formula	symmetry	functional	bulk modulus B_0 [GPa]
hexagonal ordered W0.25Mo0.75S2	P6_3/mmc	PET-OMat-S+D3(BJ) (machine-learned potential)	61
cubic TiWV2	Fm-3m	PET-OMat-S (machine-learned potential)	173
rhombohedral Sn3ZrTe8	R-3m	PET-OMAD-S (machine-learned potential)	28
cubic ordered ZnTe0.75Se0.25	P-43m	GGA-PBEsol	53